Simulation summary

formula & case & theory & Al-F distance (bond that the reaction forms) [Å] & Al-F Mayer bond order (bond that the reaction forms) \\
\hline
intermediate in the gas-phase ligand metathesis RhF$_{6}$ + Al(C$_{2}$H$_{5}$)$_{3}$ → Rh(C$_{2}$H$_{5}$)F$_{5}$ + Al(C$_{2}$H$_{5}$)$_{2}$F & quartet, whose only reacting bonds are the old Rh-F and the new Al-F, off the path & ωB97X-D3(BJ) & 1.81 & 0.62 \\